{"compound": "MgBe8C3N2", "space_group": "P-3m1", "system": "neutral N vacancy, N-rich", "method": "r2SCAN meta-GGA", "defect formation enthalpy ΔHf [eV]": 6.15}
{"compound": "Rb₄AsBr₃", "space_group": "No. 4", "method": "r²SCAN+rVV10", "volume per atom [Å³ per atom]": 38.5}